HSE06+D3 predicts that C₆H₄BBrO₂ (C2/c) (ε_biax = -1.5% in the (001) plane) has a d_max from H to its first coordination shell of 1.082 Å. r²SCAN+D3(BJ) gives C14H14N4O6 (P-1) a d_max from H to its first coordination shell of 1.117 Å. r²SCAN+D3(BJ) predicts that C14H4Te12 (P-1) (at 1.5 GPa) has a d_max from H to its first coordination shell of 1.087 Å and a ΔV/V_0 of -8.124 %. r²SCAN+D3(BJ) gives C₁₄H₄S₁₂ (P1̄) (ε_biax = -1% in the (001) plane) a d_max from H to its first coordination shell of 1.084 Å and an out-of-plane strain normal to (001) of 0.741 %. r²SCAN+D3(BJ) gives C₃H₃IO₂ (Cmce) a d_max from H to its first coordination shell of 1.083 Å. HSE06 gives H₄Hg₂N₂BrCl (Pmm2) (ε_biax = -2.4% in the (001) plane) a d_max from H to its first coordination shell of 1.021 Å and an out-of-plane strain normal to (001) of 2.842 %. r²SCAN+D3(BJ) gives C₂H₈FN₄O₄P (Cc) (3 GPa) a d_max from H to its first coordination shell of 1.031 Å and a ΔV/V_0 of -11.28 %. HSE06+D3 gives C₇H₉N (Fdd2) (2 GPa) a d_max from H to its first coordination shell of 1.091 Å and a ΔV/V_0 of -12.30 %. r²SCAN+D3(BJ) gives phenanthrene (C₁₄H₁₀) (4 GPa) a d_max from H to its first coordination shell of 1.083 Å and a ΔV/V_0 of -16.71 %. r²SCAN+D3(BJ) gives C₉H₅F₃MoO₃ (P1) (2 GPa) a d_max from H to its first coordination shell of 1.076 Å. r²SCAN+D3(BJ) predicts that C₁₀H₆S₂ (P1̄) (3 GPa) has a d_max from H to its first coordination shell of 1.079 Å and a ΔV/V_0 of -13.48 %. rVV10 predicts that C₂₂H₁₂N₂O₂S (P1̄) (0.5 GPa) has a d_max from H to its first coordination shell of 1.091 Å and a ΔV/V_0 of -3.301 %. HSE06+D3 gives C₁₈H₁₂N₄ (P1̄) a d_max from H to its first coordination shell of 1.094 Å. r²SCAN+D3(BJ) gives C₁₂H₁₄Ru (P2₁2₁2₁) a d_max from H to its first coordination shell of 1.099 Å. r²SCAN+D3(BJ) predicts that C14H10N4S4 (C2/m) (-1.2% uniaxial strain along [001]) has a d_max from H to its first coordination shell of 1.082 Å and a ⟨ε_⊥⟩ of 0.268 %. r²SCAN+D3(BJ) predicts that C₁₂H₁₀CuN₁₂ (P1̄) (ε_biax = -0.75% in the (001) plane) has a d_max from H to its first coordination shell of 1.083 Å and an out-of-plane strain normal to (001) of 0.364 %. r²SCAN+D3(BJ) predicts that C₄HN₅ (P2₁/c) (+1% [100] uniaxial strain) has a d_max from H to its first coordination shell of 1.023 Å. r²SCAN+D3(BJ) predicts that C₁₄H₁₀Cl₄FeO₂S₇ (P1̄) has a d_max from H to its first coordination shell of 1.093 Å. r²SCAN+D3(BJ) gives C₃H₅N₉ (P1̄) (1.5 GPa) a d_max from H to its first coordination shell of 1.091 Å and a ΔV/V_0 of -7.795 %. r²SCAN+D3(BJ) gives C₁₀H₈Br₂Cl₂N₂Pd (P1̄) (2 GPa) a d_max from H to its first coordination shell of 1.081 Å and a ΔV/V_0 of -13.20 %. HSE06+D3 predicts that C8H4As2 (P21/c) (at 2 GPa) has a d_max from H to its first coordination shell of 1.082 Å and a ΔV/V_0 of -17.12 %. rVV10 predicts that C₂₀H₂₀AsF₆O₄S₁₂ (P1̄) has a d_max from H to its first coordination shell of 1.104 Å. HSE06+D3 gives C₃H₉ClSi (P2₁/m) (4 GPa) a d_max from H to its first coordination shell of 1.087 Å and a ΔV/V_0 of -21.93 %. r²SCAN+D3(BJ) gives C₃HClTe₃ (P2₁/c) (6 GPa) a d_max from H to its first coordination shell of 1.080 Å and a ΔV/V_0 of -19.97 %.